| crystal | system | functional | remark | minimum Ta–Ta distance within the cluster [Å] | distance to the nearest surface N atom [Å] | cluster charge by Bader (QTAIM) partitioning [e] | μ_spin(cluster), Hirshfeld [μ_B] | metal–support adhesion energy of the whole cluster, with the free cluster held in its adsorbed shape (positive if bound) [eV] |
|---|---|---|---|---|---|---|---|---|
| 5-atom tantalum cluster on the bare (0001) face of β-Si3N4 | energetically best mounded or standing shape | r²SCAN+rVV10 | an atom lies within the surface; the surface is metastable, as it has a lower form | 2.47 | 2.12 | 3.42 | 2.8 | 15.68 |